{"compound": "Tl2U3O8(IO3)4", "space_group": "No. 2", "method": "r²SCAN shifted to the HSE06 gap with spin–orbit coupling", "onset of direct absorption at 1 per μm [eV]": 3.39, "calculated onset above band gap [eV]": 0.10, "onset of direct absorption at 10 per μm [eV]": 4.19, "direct absorption at 589 nm [per μm]": 0.00, "efficiency of an ideal solar cell 0.5 μm thick by direct absorption [%]": 1.7}
{"compound": "Sr3SbBO3", "space_group": "P63/mmc", "method": "DFT-r2SCAN", "distance to the next valence band [eV]": 0.00}